Calculated properties

formula	symmetry	case	method	remark	result
KLiZnTe2	C2/m, No. 12	-	SevenNet-0 (machine-learned potential)	-	volume 30.6 Å³ per atom
TiIrZn2 (110)	F-43m, No. 216	film thickness 6.5 Å	r2SCAN+SOC	doubtful: the cell's symmetry or starting geometry may have kept it from a lower structure	surface energy 1.70 J/m²
Ti6PtTe2	P-62m, No. 189	-	PBEsol	-	lowest optical phonon at the zone centre (negative if imaginary) 88.38 cm⁻¹
PtN2	Pa-3	Ge substituting for N, 1 in 16	optB86b-vdW	doubtful	net spin moment of the cell 0.300 μB; largest spin moment on one atom 0.083 μB
Ca4PdPt3In2	P1	-	HSE06	-	calculated band gap 0.00 eV
Ca5As4P4	C2/m, No. 12	-	HSE06	-	mean electron mass 0.44 electron masses
tetragonal In2S3	-	Ga on the In site (GaIn) (site 1 of 3), substituted fraction x = 1/16	PBEsol	-	substitution energy 0.06 eV
Ti4NiAgAl6	Imm2, No. 44	neutral Ag on the Ti site (AgTi) (next to 8 Al, 2 Ni and 2 Ti), 24-atom supercell	HISS	-	density of states within about 0.4 eV of the Fermi level 0.432 states/eV per atom
Ba2CuGe3	Fmmm, No. 69	neutral Ge vacancy defect (VGe) (site 2 of 2), 24-atom supercell	HSE06	-	density of states within about 0.4 eV of the Fermi level 0.314 states/eV per atom
SnGe4	Cm	In substituting for Sn (site 1 of 2), 1 in 6	r2SCAN+D3(BJ)	doubtful: it includes the strain energy of another functional's geometry	substitution energy 0.29 eV
Ti5Sb3	-	(101) film, about 7 Å thick	HSE06	-	calculated band gap 0.00 eV
Ta2AlO6 (100)	P42/mnm, No. 136	film thickness 9.3 Å	r²SCAN	-	mean distance to the nearest neighbour 1.877 Å; distance between the film's outermost nuclei 8.983 Å; shortest distance between two atoms 1.790 Å
Cs4Fe2O5	C2/c, No. 15	neutral Cs vacancy defect (VCs) (6-fold site), 44-atom supercell	r²SCAN	not the ground state	net spin moment of the cell 39 μB; largest spin moment on one atom 3.676 μB
TiNbMoAl	P4mm	(110) surface, 6.9 Å film	PBEsol	-	density of states within about 0.2 eV of the Fermi level 1.026 states/eV per atom
HfZrTa2Se8	C2/m, No. 12	2D sheet, 1L	r2SCAN+D3(BJ)	-	cleavage energy 0.42 J/m²
GeSe2	I-42d	I substituting for Se, 1 in 32	LDA	doubtful: it includes the strain energy of another functional's geometry	substitution energy 0.76 eV
Y4SnSbS2	P2/m	-	r²SCAN	-	elastic Debye temperature 319.3 K
In3PSb2	P-3m1, No. 164	-	MS-B86bl	doubtful: it includes the strain energy of another functional's geometry	energy of formation 0.04 eV per atom
In5Ga3Te4Se4	Pm, No. 6	S on the Te site (STe) (site 4 of 4), substituted fraction x = 1/8	HSE06+D3(BJ)	-	calculated gap between filled and empty levels 1.010 eV
SrCuBiSe3 (010)	P21/m, No. 11	film thickness 8.2 Å	r²SCAN	-	ionization potential 4.61 eV
Ru2Al3 (110)	I4/mmm, No. 139	film thickness 8.7 Å	HSE06	-	calculated band gap 0.00 eV
CsNaPtAs2 (100)	Cmcm, No. 63	film thickness 10.2 Å	AM05	doubtful: it includes the strain energy of another functional's geometry	surface energy 0.35 J/m²
Y3HfNi8	R3m, No. 160	neutral Y vacancy defect (VY) (next to 12 Ni and 4 Y), 36-atom supercell, referenced to the pure elements	BEEF-vdW	doubtful: it includes the strain energy of another functional's geometry	defect formation energy -0.24 eV
Fe6CoPt	I4/mmm	Pd substituting for Pt, 1 in 4	PBEsol	-	lattice constant a 5.753 Å; lattice constant c 5.719 Å; mean distance from the doped site to its 8 nearest neighbours 2.482 Å; change in volume per atom -0.182 %